EuBi2O4Cl (P4/mmm, tetragonal), at T = 600 K / r²SCAN / median heat-carrier speed in the least thermally conductive direction 1.1 km/s / median relaxation time τ of the heat carriers in the most thermally resistive direction 12 ps
BaSm2O4 (Pnma, orthorhombic), at T = 600 K / r²SCAN / median group velocity vg of the heat carriers in the direction of maximum thermal conductivity 1.9 km/s / median heat-carrier lifetime in the most thermally conductive direction 2.4 ps
Zn3ScGaO6 (R3m, rhombohedral), at T = 300 K / r²SCAN / median group velocity vg of the heat carriers in the direction of maximum thermal conductivity 2.2 km/s / median heat-carrier lifetime in the most thermally conductive direction 22 ps
BaCoP2O7 (P-1, triclinic), at T = 600 K / r2SCAN+U / median group velocity vg of the heat carriers in the direction of maximum thermal conductivity 1.9 km/s / median heat-carrier lifetime in the most thermally conductive direction 2.0 ps
AlGeSe (R-3m, rhombohedral), at T = 600 K / r2SCAN+rVV10 / median group velocity vg of the heat carriers in the direction of maximum thermal conductivity 2.0 km/s / median heat-carrier lifetime in the most thermally conductive direction 20 ps
FeTaTe3 (P2_1/m, monoclinic), at T = 600 K / r2SCAN+rVV10 / median heat-carrier speed in the least thermally conductive direction 0.91 km/s / median relaxation time τ of the heat carriers in the most thermally resistive direction 39 ps
CaHI (P4/nmm, tetragonal), at T = 300 K / r2SCAN+rVV10 / median group velocity vg of the heat carriers in the direction of maximum thermal conductivity 1.8 km/s / median heat-carrier lifetime in the most thermally conductive direction 16 ps
ScPSe4 (C2/m, monoclinic), at T = 300 K / r2SCAN+rVV10 / median heat-carrier speed in the least thermally conductive direction 1.1 km/s / median relaxation time τ of the heat carriers in the most thermally resistive direction 19 ps
Rb3AuGe4 (Pmmn), at 300 K / r²SCAN / median group velocity vg of the heat carriers in the direction of maximum thermal conductivity 2.1 km/s / median heat-carrier lifetime in the most thermally conductive direction 8.7 ps
GaAlO2 (R-3m, rhombohedral), at T = 600 K / r²SCAN (remark: These force constants put the top of the spectrum at 736 cm⁻¹, where frozen waves give 822, so the fit is doubtful) / median group velocity vg of the heat carriers in the direction of maximum thermal conductivity 4.0 km/s / median heat-carrier lifetime in the most thermally conductive direction 2.3 ps
CaGeWO6 (P-31c, trigonal), at T = 300 K / r²SCAN / median group velocity vg of the heat carriers in the direction of maximum thermal conductivity 2.4 km/s / median heat-carrier lifetime in the most thermally conductive direction 8.7 ps
Ga3AsSe3 (Cm, monoclinic), at T = 300 K / r2SCAN+rVV10 / median group velocity vg of the heat carriers in the direction of maximum thermal conductivity 1.5 km/s / median heat-carrier lifetime in the most thermally conductive direction 22 ps